First-principles data

[HSE06 on r2SCAN+rVV10 geometries] unsupported 8-cation-layer HfO2 (100) slab cleaved from the tetragonal P42/nmc phase, indexed on a 3.6 × 3.6 × 5.2 Å cell, with 1 HF taken up on each face per 37 Å² cell (remark: this method missed its lab check; it may have no barrier to the lower form; sensitive to the arrangement of H; only metastable; the k-mesh can miss a band edge): ionisation energy (from the bulk band edge, mean of both faces) = 8.36 eV
[HSE06 on r2SCAN+rVV10 geometries] slab model of the monoclinic ZrO2 (010) surface (P21/c, free-standing, 2 cation layers), bare (remark: not checked against measurements; it may have no barrier to the lower form; only metastable; the k-mesh can miss a band edge): ionisation energy (face with the higher vacuum level) = 8.13 eV, ionisation energy (face with the lower vacuum level) = 8.12 eV, electron affinity (face with the higher vacuum level) = 3.44 eV, electron affinity (face with the lower vacuum level) = 3.43 eV, computed band gap (counting any surface states) = 4.69 eV
[r2SCAN+rVV10] slab model of the monoclinic Hf0.5Zr0.5O2 (100) surface (P21/c, free-standing, 8 cation layers), Hf and Zr in alternate planes, bare (remark: the same calculation in HSE06 missed its lab check; the k-mesh can miss a band edge): ionisation energy (from the bulk band edge, mean of both faces) = 7.82 eV
[one-shot HSE06 on r2SCAN+rVV10 orbitals and geometries] free-standing TiO2(100) thin film (rutile, P42/mnm, 3 cation layers), bare (remark: this method missed its lab check; the k-mesh can miss a band edge): ionisation energy (from the bulk band edge, mean of both faces) = 8.48 eV
[one-shot HSE06 on r2SCAN+rVV10 orbitals and geometries] free-standing SnO2(101) thin film (rutile, P42/mnm, 5 cation layers), bare (remark: not checked against measurements; the k-mesh can miss a band edge): ionisation energy (mean of both faces) = 8.39 eV